Simulation summary

HSE06 on r2SCAN geometries run on amorphous InGaZnO₄ with a low mass density of 4.75 g cm⁻³, O atom (bonded to 3 In and 1 Ga; 2.45 Å from the defect) at interstitial H (charge -1; as a hydroxyl; nearest metals Zn at 2.4 Å, In at 2.5 Å, Zn at 2.5 Å, Zn at 2.9 Å and Ga at 3.1 Å) (remark: such values missed their lab check; a learned potential made the glass; metals trap two of the electrons, and in HSE06 such forms are almost never as stable as charge +1) finished: C_Q(¹⁷O) = 2.18 MHz
B2GP-PLYP-D3(BJ)//ωB97X-D3(BJ) run on gas-phase dissociative ionization e⁻ + GeH2(thf) → GeH2 + THF⁺ + 2 e⁻, thf: tetrahydrofuran (remark: not checked against measurements) finished: thermodynamic threshold energy at 0 K = 10.14 eV
binary-encounter-Bethe (BEB) theory on Hartree-Fock orbitals with an ωB97M-V threshold run on gaseous GaMe2, name: dimethylgallium (remark: not checked against measurements) finished: total electron impact ionisation cross-section at 50 eV = 9.14 Å², total electron impact ionisation cross-section at 70 eV = 9.51 Å², total electron impact ionisation cross-section at 100 eV = 9.15 Å², total electron impact ionisation cross-section at 200 eV = 7.24 Å², total electron impact ionisation cross-section at 500 eV = 4.37 Å², total electron impact ionisation cross-section at 1000 eV = 2.72 Å²
detailed balance with unit sticking on rev-vdW-DF2 run on RuO₃ adsorbed on the Ru (101̄1) facet (remark: this method missed its lab check on binding energies) finished: log10 k_des (s⁻¹) at 200 °C = -41.2, log10 k_des (s⁻¹) at 300 °C = -30.8, log10 k_des (s⁻¹) at 400 °C = -23.5
ωB97M-V//ωB97X-D3(BJ) run on gaseous CFBr2, name: dibromofluoromethyl radical finished: energy change on structural relaxation of the cation after vertical ionization = -0.89 eV, energy change of the anion on relaxation from the neutral geometry = -1.37 eV
rev-vdW-DF2//r2SCAN+rVV10 run on NiCl₂(101̄4) slab, reaction Ni(PMe3)* + 2 Cl* → Ni vacancy + NiCl2(PMe3)(g) at a top Ni atom (originally bonded to 5 Cl), 1.44 nm² cell (remark: not checked against measurements; a structure isn't fully relaxed; another spin state is close in energy; its electronic state is in doubt) finished: energy required for desorption of the etch product = 2.40 eV
rev-vdW-DF2 run on (110) facet of IrAl, Al/Ir-terminated, with adsorbed CH₃C, 1.02 nm² cell (remark: not checked against measurements) finished: ΔEf per adsorbate at 1.0 nm^-2 vs. CH₄(g) and H₂(g), mean = 1.66 eV, ΔEf per adsorbate at 2.0 nm^-2 vs. CH₄(g) and H₂(g), mean = 1.74 eV, ΔEf per adsorbate at 2.9 nm^-2 vs. CH₄(g) and H₂(g), mean = 1.84 eV, ΔEf per adsorbate at 4.9 nm^-2 vs. CH₄(g) and H₂(g), mean = 2.07 eV, ΔEf per adsorbate at 5.9 nm^-2 vs. CH₄(g) and H₂(g), mean = 2.15 eV, ΔEf per adsorbate at 7.8 nm^-2 vs. CH₄(g) and H₂(g), mean = 2.25 eV
harmonic transition-state theory on optB88-vdW//rev-vdW-DF2 run on CH₂NH(ads) → CH₂N(ads) + H(ads) on CoAl(110) with mixed Al/Co termination (remark: the same calculation in rev-vdW-DF2 missed its lab check on barriers) finished: log10 kf(200 °C) in s⁻¹ = 7.9, log10 kf(300 °C) in s⁻¹ = 8.9, log10 kf(400 °C) in s⁻¹ = 9.6, base-10 logarithm of the per-site reverse rate constant in s⁻¹ at 300 °C and unit coverages = 1.9, reactive sticking coefficient at 300 °C (log10) = 0.0
rev-vdW-DF2 run on single Nb adatom on 1L-MoS₂ (remark: the same calculation in r2SCAN+rVV10 missed its lab check on barriers) finished: minimum activation energy for surface diffusion by hopping = 0.767 eV
detailed balance with unit sticking on r2SCAN+rVV10//rev-vdW-DF2 run on CH2CCHCCH adsorbed on Al/Rh-terminated RhAl(110) (remark: the same calculation in rev-vdW-DF2 missed its lab check on binding energies) finished: log10 k_des (s⁻¹) at 200 °C = -18.7, log10 k_des (s⁻¹) at 300 °C = -11.9, log10 k_des (s⁻¹) at 400 °C = -7.2
r2SCAN+rVV10 run on a free-standing (001) film of 6 cation layers cut from polar orthorhombic (Pca21) ZrO2, polar axis c, with 2 H2O taken up on each face per 27 Å² cell, faces named by its polarization as cut (remark: not checked against measurements; the film left that phase as it relaxed, and what it became depends on the search) finished: cation Bader charge averaged over cation layer 1 (layer 1 at the positive polar face) = 2.70 e, cation Bader charge averaged over cation layer 2 (layer 1 at the positive polar face) = 2.68 e, cation Bader charge averaged over cation layer 3 (layer 1 at the positive polar face) = 2.68 e, cation Bader charge averaged over cation layer 4 (layer 1 at the positive polar face) = 2.68 e, cation Bader charge averaged over cation layer 5 (layer 1 at the positive polar face) = 2.68 e, cation Bader charge averaged over cation layer 6 (layer 1 at the positive polar face) = 2.70 e
RPBE//rev-vdW-DF2 run on elementary step NH₂N* + * → NH₂* + N* on Rh(211) (remark: not checked against measurements) finished: ΔE of reaction with adsorbates at infinite separation = -1.57 eV
ωB97M-V//ωB97X-D3(BJ) run on unimolecular decomposition of ZrI₃(g) to ZrI₂(g) and I(g) (remark: not checked against measurements) finished: bond dissociation energy at 0 K = 3.60 eV
LDA on PBEsol geometries run on N1 Ta1 [P6̄m2], randomly placed Cl atoms on N sites, 2.9 per 100 lattice sites, or 6% of the N sites finished: electronic density of states at the Fermi energy, N(EF) = 0.14 states/(eV atom)
ωB97M-V//ωB97X-D3(BJ) run on gas-phase dissociation AlMe2(CH2SiMe3)⁻ → AlMe2 + CH2SiMe3⁻ (remark: not checked against measurements; the ion is at best metastable) finished: dissociation energy at 0 K = 2.78 eV
LAK on r2SCAN geometries run on amorphous Ga-Zn-O with Ga:Zn = 1:5, O atom (bonded to 1 Ga and 3 Zn at 1.85 to 2.12 Å), defect-free, quenched sample 2 (remark: such values missed their lab check; a learned potential made the glass) finished: C_Q(¹⁷O) = -3.72 MHz
LC-ωPBE-D3(BJ)/SMD//B3LYP-D4 run on aqueous-phase reaction of H₃PO₄ with GeH₂(GeH₃)–OH (germanium cluster model) that breaks the Ge–O bond, 3 further explicit waters, etchant at 1 mol/L, associative path (remark: this method missed its lab check) finished: G(reactant complex) − G(separated reactants) at 25 °C = 17.3 kJ mol⁻¹, free energy of TS1 (Ge–O formation with H transfer) relative to the isolated reactants at 25 °C = 45.9 kJ mol⁻¹, ΔG(INT) vs. separated reactants (adduct, 25 °C) = 12.0 kJ mol⁻¹, free energy of the product complex with respect to the isolated reactants at 25 °C = -2.1 kJ mol⁻¹
ωB97M-V//PBE0-D3(BJ) in PySCF run on gas-phase reaction Ir(EtCp)(C2H4)2 + NH3 → Ir(NH2)(C2H4)2 + EtCpH (remark: not checked against measurements) finished: ΔrH(298 K) = 225.3 kJ mol⁻¹
LAK on r2SCAN geometries run on In-Ga-Zn oxide (amorphous, 3:1:1 metal atomic ratio), H atom (neighbours In at 1.72 Å (which has 4 O), In at 2.18 Å (4 O); nearest O at 2.11 and 2.61 Å) at an O vacancy holding one H (charge 0; as H on metal; the missing O was bonded to 3 In and 1 Ga; nearest metals Ga at 1.6 Å, In at 2.3 Å, In at 2.5 Å, In at 3.6 Å and Ga at 3.8 Å) (remark: a learned potential made the glass; it may ionize in a larger cell; this form is never the stable one in HSE06) finished: l = 0 component of the spin population in the atom's PAW augmentation sphere = 0.022 electrons
PBE0-D3(BJ)//ωB97X-D3(BJ) run on gas-phase dissociative electron attachment e⁻ + AlMe2(OSiH3) → AlMe2⁻ + SiH3O (remark: not checked against measurements) finished: thermodynamic threshold energy at 0 K = 4.86 eV
HSE06 hybrid DFT run on polar orthorhombic (Pca21) HfO2 with Yb on 12.5% of the cation sites and compensating vacancies on 3.12% of the O sites, stress-free, one quasi-random Hf28Yb4O62 cell (remark: not checked against measurements) finished: average ion-clamped dielectric constant ε∞ = 4.29
rev-vdW-DF2//r2SCAN+rVV10 run on bare W(110), reaction [S]* + TaCl5 → Cl* + [S]TaCl4* at a full inhibitor layer of butanethiol (bound by BuSH → C4H9* + S* + ½ H2; 2.7 per nm²), 1.48 nm² cell (remark: not checked against measurements; the separated products may be too high) finished: reaction energy including product desorption, relative to the separated reactants = 3.21 eV
ωB97M-V/SMD//B3LYP-D4 with no outer waters run on the aqueous equilibrium [Zn(H2O)6]²⁺ + C2H7NO ⇌ [Zn(C2H7NO)(H2O)4]²⁺ + 2 H2O, ligand, in any protonation state: ethanolamine (remark: this method missed its lab check; the method's mean absolute error on like measurements is 8.1 log units) finished: binding constant expressed as log10 K at 25 °C = 6.6, standard Gibbs free energy of reaction at 25 °C = -37.9 kJ mol⁻¹
HSE06 hybrid DFT run on zircon-type HfSiO₄, V_Hf center, charge +2, spin 1, about C2 symmetry, nucleus: Si with 4 O at 1.62 to 1.63 Å, 3.38 Å from the atom with the most spin (remark: the state is in doubt; the isotropic part lacks core polarization) finished: Fermi-contact hyperfine coupling a for silicon-29 = 1.66 MHz, A_dip(²⁹Si) (A∥ = A_iso + 2A_dip) = -0.29 MHz
DFT (PBEsol) run on SiO₂(101) (α-cristobalite, 4.9 single silanols/nm²), band of the O-H stretch of OH bonded to Hf and Zr (one mode per cell) at the reacting site after the step Hf-O-H* + ZrCl4 → Hf-O-ZrCl3* + HCl (earlier: HfCl4 binds at O-H and loses Cl as HCl, then H2O replaces the grafted group's Cl with OH, releasing HCl (three times)), 1.6 nm² cell (remark: not checked against measurements; the product may have lower forms; rough, from few k-points) finished: IR band intensity per simulation cell (sum over both field directions parallel to the surface) = 120 km/mol
r2SCAN meta-GGA run on HfO₂ (polar orthorhombic Pca2₁) doped with Mg on 3.12% of the cation sublattice and charge-balanced by vacancies on 1.56% of O sites, (111) film at +3% biaxial strain, one quasi-random Hf31MgO63 cell, uniform polarization reversal with the polar and spacer layers swapping roles (remark: not checked against measurements) finished: relative energy of the reversed state (initial state = 0, dopants not redistributed) = 7.9 meV per formula unit, ferroelectric polarization Ps along c, half of the total reversal 2P_s = 37.9 μC/cm²
HSE06 hybrid DFT run on vacant O site with NH introduced, located close to where amorphous SiO₂ meets amorphous InGaZnO₄ in model 2, 3.2 Å into the amorphous InGaZnO4 from interface 1 (remark: one site in one model; a nearby site is lower; a lower state of another sort isn't counted; a lower structure may be missing; the passivant doesn't stay bonded at the defect; includes a wider rearrangement of the stack; not checked against measurements) finished: binding energy (positive if bound) relative to a free NH radical, charge +2 before and after = 2.88 eV, energy released on binding a free NH radical with the Fermi level at the top of the amorphous InGaZnO₄ valence band = 2.88 eV
r2SCAN+rVV10 run on H₂O on mixed F/NH-terminated β-Si₃N₄(0001), 6.0 F and 6.0 NH per nm², coverage 0.67 per nm², intact finished: surface distortion energy = 0.05 eV, molecular deformation energy on adsorption = 0.01 eV, adsorbate-surface interaction energy E_int at the adsorbed geometry = -0.50 eV, non-local van der Waals contribution to the adsorption energy = -0.11 eV, zero-point energy change upon adsorption (ΔZPE) = 0.07 eV, highest harmonic wavenumber of the adsorbate = 3885 cm⁻¹
RPBE//rev-vdW-DF2 run on CH₃NHCHCH₂(ads) → CH₃NHCHCH(ads) + H(ads) on CoSi(100) with mixed Co/Si termination finished: activation barrier relative to the adsorbed reactant = 0.82 eV, transition-state energy relative to the gas-phase reactant = 0.11 eV
transition-state theory with Eckart tunneling on PW6B95-D3(BJ)//ωB97X-D3(BJ) run on gas-phase reaction Si(CH3)3(NHSi(CH3)3) + SiH(OSiH3)3 → SiH(CH3)3 + Si(CH3)3(NHSi(OSiH3)3), second reactant: a molecular model of a hydride; surface modeled: silica (remark: not checked against measurements) finished: log10 k at 100 °C (high-pressure limit, k in cm³ molecule⁻¹ s⁻¹) = -34.7, log10 k at 200 °C (high-pressure limit, k in cm³ molecule⁻¹ s⁻¹) = -31.1, log10 k at 300 °C (high-pressure limit, k in cm³ molecule⁻¹ s⁻¹) = -28.8, log10 k at 400 °C (high-pressure limit, k in cm³ molecule⁻¹ s⁻¹) = -27.1
r2SCAN+rVV10 run on (Zn, Mo) co-doped layered hexagonal GaN with 12.5% Zn and 4.17% Mo on the cation sites, layers held flat, stress-free, one quasi-random Ga40Zn6Mo2N48 cell (remark: the same calculation in HSE06 missed its lab check) finished: calculated VBM–CBM gap (counting any defect levels) = 0.9 eV
harmonic transition-state theory on optB88-vdW//rev-vdW-DF2 run on elementary step CH₃N(C)CH₂CNCH₂* + * → CH₃N(C)CH₂CNCH* + H* on Co(0001) (remark: the same calculation in rev-vdW-DF2 missed its lab check on barriers) finished: log10 kf(200 °C) in s⁻¹ = 7.8, log10 kf(300 °C) in s⁻¹ = 8.8, log10 kf(400 °C) in s⁻¹ = 9.5, base-10 logarithm of the per-site reverse rate constant in s⁻¹ at 300 °C and unit coverages = 8.1